DFT results

Mn₂Cl₂BrI in #8, neutral V_Cl center (site 2 of 2), supercell of 24 atoms; r2SCAN+rVV10; mean outward relaxation of the nearest neighbours around the defect: 0.495 Å; displacement d_max of the most displaced host atom: 0.580 Å
Cr-Co compound Cr₃Co₅ in #65; r²SCAN (remark: doubtful); density of electronic states g(E) within roughly 0.4 eV on either side of the Fermi level: 0.774 states/eV per atom; spin polarization around the Fermi energy: -69.73 %; isotropic shear modulus μ (Hill approximation): 86.53 GPa; isotropic Young's modulus in the Voigt–Reuss–Hill (VRH) scheme: 217.2 GPa; maximum site-projected spin moment: 2.884 μ_B; Poisson's ratio (Voigt–Reuss–Hill average): 0.255